Computed values

At the CCSD(T) at the basis limit level, H2(H3C)Si-OSiH3 (g) shows a reaction energy with an F atom of -0.918 eV.